Computed values

tin-doped SiGe (F-43m) with a dopant concentration of 8.7×10²⁰ atoms/cm³ (3.7% of the silicon replaced), ordered alloy supercell, periodic charge-neutral doping, pristine r2SCAN lattice constants, SOC not included by LAK on r2SCAN geometries (remark: not checked against measurements) => conduction valley offset ΔEL from the band edge (undoped host) 0.451 eV, dopant-induced change in the L-valley offset from the conduction band edge 0.010 eV
wurtzite Al0.75Sc0.25N with P on 2.08% of the anion sites, stress-free, one quasi-random Al36Sc12PN47 cell by hybrid DFT (HSE06) (remark: this method missed its lab check) => theoretical Eg (counting any defect levels) 4.0 eV
superlattice of alternating rutile TiO2 and GeO2 layers in the (001) orientation, 1 and 1 cation planes in turn, stress-free, space group Cmmm, the ideal rutile cell's axes a ≤ b by r2SCAN+rVV10 (remark: this method missed its lab check; undoped rutile TiO2 comes out much too soft) => ω_soft (E ∥ a) 247 cm-1, soft-mode frequency (E ∥ b) 247 cm-1, soft-mode wavenumber along c 125 cm-1, a-axis soft-mode contribution normalized to the a-axis ionic dielectric constant 0.55, soft-mode dielectric strength normalised to the sum over all polar phonons (E ∥ b) 0.55, c-axis soft-mode contribution normalized to the c-axis ionic dielectric constant 0.75
polar orthorhombic (Pca21) Hf0.5Zr0.5O2 with Y on 12.5% of the cation sites and compensating vacancies on 3.12% of the O sites, (001) film at -2% biaxial strain, one quasi-random Hf14Zr14Y4O62 cell by r2SCAN+rVV10 (remark: not checked against measurements) => theoretical Eg (counting any defect levels) 4.3 eV
reaction Mo(CH2CHCH2)Cp(CO)2* + O* → MoCp(CO)2* + CH2CH(CH2)O* on Mo(321) by harmonic transition-state theory on RPBE//rev-vdW-DF2 (remark: the barrier may be far too high, as the path may not begin at the reactant's lowest pose; only an estimate, as no saddle converged) => log10(kf/s⁻¹) at 200 °C, per site at unit coverages -15.2, log10(kf/s⁻¹) at 300 °C, per site at unit coverages -10.2, log10(kf/s⁻¹) at 400 °C, per site at unit coverages -6.6, log10 of the backward rate constant in site⁻¹ s⁻¹ at 300 °C and unit coverages -9.1
Ti atom adsorbed on Si-terminated C49-TiSi2(010), unreconstructed surface, lowest-energy termination by DFT (r2SCAN) (remark: not checked against measurements; its lowest form is Si vacancy plus Ti on Si's site plus 2 × Si adatom; a lower path may exist; this ideal face wouldn't be stable in equilibrium) => hTST prefactor for jumps in the [100] direction 16 THz, imaginary frequency of the transition state for diffusion along [100] (absolute value) 1.1 THz
gas-phase dissociation SiH2F(NsBu2) → SiHF(NsBu2) + H by PBE0-D3(BJ)//ωB97X-D3(BJ) (remark: not checked against measurements) => bond dissociation energy at 0 K 3.81 eV
vapor-phase ligand metathesis of NbF5 with AlH(CH3)2 giving NbHF4 and Al(CH3)2F by PBE0-D3(BJ)//ωB97X-D3(BJ) (remark: not checked against measurements) => enthalpy of reaction at 298 K -33.1 kJ/mol
adlayer of IrCp on Ir(211), 1.82 nm² of surface per periodic cell by rev-vdW-DF2 (remark: lies above a mixture of thinner and denser layers in rev-vdW-DF2) => φ (coverage 3.8 nm⁻²) 3.58 eV, q_Bader per adsorbate (average, 3.8 nm⁻²) 0.01 e
free-standing HfO2 slab (parent phase: polar orthorhombic Pca21, orientation: (011), cation layers: 8), polar axis along c, 2 H2O adsorbed on each surface and 1 H⁺ transferred from the positive to the negative surface per 37 Å² cell by r2SCAN+rVV10 (remark: not checked against measurements) => effective coordination number in cation layer 7, counted from the positively polarized surface 6.7, effective coordination number in cation layer 8, counted from the positively polarized surface 6.2
elementary step *AlCl + *H → *Al + *HCl over Cu(111) by optB88-vdW//rev-vdW-DF2 (remark: this method puts whole depositions too far uphill) => energy change of the surface reaction, each species adsorbed on its own 1.98 eV
aqueous conversion of [Ca(C2H4O7P2)(H2O)4]²⁻ (distorted pentagonal bipyramidal, singlet, ligand bound by 3 phosphoryl O, protonated at alcohol O) to [Ca(C2H4O7P2)(H2O)5]²⁻ (pentagonal bipyramidal, singlet, ligand bound by 2 phosphoryl O, protonated at alcohol O), balanced by liquid water; ligand, in any protonation state: 1-hydroxyethane-1,1-diphosphonate by PBE0-D3(BJ)/SMD//B3LYP-D4 with no outer waters (remark: not checked against measurements) => standard-state Gibbs free energy change (25 °C) -0.2 kJ/mol
tetragonal Hf0.5Zr0.5O2:Te (P42/nmc, Te at 3.12% of cations), zero external stress, random alloy modelled by one Zr16Hf15TeO64 SQS by hybrid DFT (HSE06) (remark: not checked against measurements; the tetragonal cell is distorted, and is tetragonal only on average) => theoretical Eg (counting any defect levels) 4.9 eV
hexagonal TiRuP (P-62m), r2SCAN-optimized geometry by HSE06 + Boltzmann transport with a constant mean free path (remark: the same calculation in r2SCAN missed its lab check; a component's sign depends on the scattering that is assumed; so anisotropic that a polycrystal's value can lie far from the mean) => ordinary RH at 295 K (H ∥ a, low-field limit, negative if electron-like) 4.06 ×10⁻¹⁰ m³/C, low-field ordinary Hall coefficient RH at 295 K for B ∥ c 8.47 ×10⁻¹⁰ m³/C, low-field ordinary Hall constant at 295 K, averaged over field directions (positive if hole-like) 5.53 ×10⁻¹⁰ m³/C
polar orthorhombic (Pca21) HfO2 with Sr on 3.12% of the cation sites and compensating vacancies on 1.56% of the O sites, (001) film at -2% biaxial strain, one quasi-random Hf31SrO63 cell, uniform polarization reversal with oxygen crossing the cation planes, through Pbcm by DFT-PBEsol (remark: the same calculation in r2SCAN+rVV10 missed its lab check; real films switch at far lower fields) => intrinsic Ec from the steepest slope of the path (forward) 21.9 MV/cm, ideal coercive field from the steepest point of the switching energy profile, backward 21.0 MV/cm
amorphous-phase InGaZnO4, Zn atom (bonded to 4 O; 2.72 Å from the defect) at an O vacancy holding one H (charge -1; as H on metal; the missing O was bonded to 1 In, 1 Ga and 1 Zn; nearest metals Ga at 1.8 Å, Zn at 2.1 Å, In at 2.6 Å, Zn at 2.7 Å and Zn at 3.3 Å) by LAK on r2SCAN geometries (remark: such values missed their lab check; a learned potential made the glass; it may ionize in a larger cell; metals trap two of the electrons, and in HSE06 such forms are almost never as stable as charge +1; includes a lasting rearrangement of the glass; the sign means little, as η is near 1) => ⁶⁷Zn quadrupolar coupling constant C_Q -19.2 MHz